DFT results

| formula | symmetry | method | remark | result | experimental value |
|---|---|---|---|---|---|
| barium iodide (BaI2) | P-3m1, trigonal | r²SCAN+rVV10 | - | density 4.23 g/cm³; cohesive energy 3.70 eV/atom | BaI2 (Pnma): cohesive energy 236.3 kcal/mol; BaI2 (orthorhombic, Pnma): density 5.15 g/cm³ (298 K) |
| 3C-germanium carbide | - | r2SCAN | without LO-TO splitting | highest zone-center phonon frequency 672 cm⁻¹ | - |
| Ca2WO5 | Pna21 | r²SCAN, of the electrons alone, at long wavelengths | - | refractive index 2.024; birefringence 0.080 | - |
| Re2Sc2C3 | C2/m, monoclinic | r²SCAN+rVV10 | - | density 9.30 g/cm³; energy above competing phases 120 meV/atom; cohesive energy 7.19 eV/atom; states at Fermi level 0.34 per eV per atom | - |
| CuAsP | P2_1/c, monoclinic | r²SCAN, of the electrons alone, at long wavelengths | - | refractive index 4.130; birefringence 0.287 | - |
| AlAuGeSe4 | Pccm, orthorhombic | at 0 K, the Pockels tensor | - | largest clamped Pockels coefficient r 0.00 pm/V; largest clamped n³r over the permittivity along the field 0.00 pm/V; clamped n³r in the best direction 0.0 pm/V | - |
| Ba3CdIn2 | P-3m1 | r²SCAN, for the best-conducting or the mean polarisation | - | energy of the lowest plasmon for the best-conducting or the mean polarisation 8.80 eV | - |
| MoZr2O6F2 | Cmm2, orthorhombic | HSE06 | - | computed band gap 3.0 eV | - |
| Cs2AsCl5 | I4mm | r2SCAN | - | electronic permittivity 2.90 | - |
| Na2Li4S3 | I4/mmm | r²SCAN+rVV10 | - | volume 17 Å³ per atom | - |
| Zr2COI2 | P2/c, monoclinic | r²SCAN+D4 | - | density-of-states mass of the electrons 1.53 mₑ; electrons' least distance to the next band, among the states near their edge 0.56 eV; electron mass in the lightest direction 0.37 mₑ; electrons' distance to the next band at their edge 0.64 eV; density-of-states mass of the holes 1.28 mₑ; holes' least distance to the next band, among the states near their edge 0.37 eV | - |
| Al2ZnP4 | P2_1/c, monoclinic | r2SCAN | - | volume 20 Å³ per atom | - |
| Hg5CuMg3 | I4mm, tetragonal | r2SCAN | - | density 10.58 g/cm³; energy above competing phases 58 meV/atom; cohesive energy 1.35 eV/atom; states at Fermi level 0.32 per eV per atom | - |
| YSi2B2 | I4/mmm, tetragonal | r2SCAN | - | formation energy 0.0 eV per atom | - |
| LuNa3F6 | P2_1/c, monoclinic | r2SCAN | - | formation energy -3.5 eV per atom | - |
| Rb2(NO2)Br | C2 | r2SCAN | - | volume 28 Å³ per atom | - |
| NaAs4O6Br | C2/m, monoclinic | r²SCAN+rVV10 | without LO-TO splitting | highest zone-center phonon frequency 807 cm⁻¹ | - |
| Au2ZrAl | Fm-3m | r2SCAN | - | volume 18 Å³ per atom | - |
| β-sodium gallate | - | HSE06 | - | computed band gap 4.7 eV | - |
| SnPb5Y2 | P4/mmm, tetragonal | r2SCAN | - | net magnetic moment 0.0 μB per atom | - |
| TlNaSe | P4/nmm, tetragonal | r2SCAN | - | volume 28 Å³ per atom | - |
| monoclinic niobium ditelluride | C2/m, monoclinic | r²SCAN+rVV10 | - | share of sunlight that a flat surface absorbs 55 %; redness a* less yellowness b* 0.00 | - |
| bismuth oxybromide (BiOBr) | Pnma, orthorhombic | r²SCAN+rVV10 | - | formation energy -1.2 eV per atom | BiOBr (P4/nmm): formation enthalpy -297 kJ/mol |
| NbZnCl7 | P1, triclinic | r²SCAN+D4 | - | volume 26 Å³ per atom | - |